Simulation summary

r²SCAN predicts that a Nb$_2$Ti$_3$C$_5$(100) slab in C2/m, No. 12 (4.4 Å film) has an E$_{surf}$ of 4.07 J/m².
PBEsol gives a Rb$_3$RhH$_6$(110) slab in Fm$\bar{3}$m, No. 225 (12.2 Å film) a valence band maximum below the vacuum level of 3.59 eV.
PBEsol predicts that a neutral zinc vacancy in Sr$_2$RhZn in R3m, No. 160 (28-atom cell, from the pure elements) has a defect formation enthalpy ΔH$_f$ of 1.41 eV.
HSE12s predicts that a RbMnP(101) slab in P4/nmm, No. 129 (14.5 Å film) (remark: doubtful) has a spin polarization ratio near the Fermi energy of 8.13 %.
mBEEF gives a two-dimensional structure of TeAsCl in P6$_3$mc, No. 186 (2 layers) a directional harmonic mean hole mass ⟨1/m$_h$*⟩⁻¹ of 0.891 m_e.
r²SCAN predicts that a neutral Ti vacancy in Zr2TiAl3 in P63/mmc (36-atom cell, from the pure elements) has a defect formation enthalpy ΔH$_f$ of 1.33 eV.
HISS predicts that a ScCoFeGe$_2$(100) slab in I$\bar{4}$m2, No. 119 (7.7 Å film) (remark: doubtful) has a WF of 4.45 eV.
r²SCAN+D4 predicts that RbK4F5 in C2/m has an E$_f$ of -2.93 eV atom⁻¹.
PBEsol gives a (100) film of Co3PtNi2 (about 11 Å thick (on the ordered crystal's own axes), with Pd for the outermost Ni) a WF of 4.66 eV.
LDA predicts that AlCl₃ in R3̄, no. 148 (remark: doubtful: it includes the strain energy of another functional's geometry) has an E$_f$ of -1.79 eV atom⁻¹. Measurements on AlCl3 (C2/m) find a formation enthalpy of -704.2 kJ/mol (298.15 K).
PBEsol gives WAl$_3$ in C2/m, No. 12 a N(E) within ~0.4 eV of E$_F$ of 0.180 states/eV per atom.
PBEsol predicts that a LuPo(110) slab in Fm$\bar{3}$m, No. 225 (6.5 Å film) has a WF of 3.35 eV.